First-principles data

gas-phase dissociation Zr(NH2)(NMe2) → Zr(NH2) + NMe2 by PBE0-D3(BJ)//ωB97X-D3(BJ) (remark: not checked against measurements; a ground state's spin is unsure) -> 0 K bond dissociation energy 3.83 eV
reaction hfac* → CHC(CF3)O* + CF3CO* on Rh(111), hfac: hexafluoroacetylacetonate by r2SCAN+rVV10//rev-vdW-DF2 (remark: not checked against measurements; the slab's lower magnetic state isn't used) -> ΔE of reaction with adsorbates at infinite separation -0.02 eV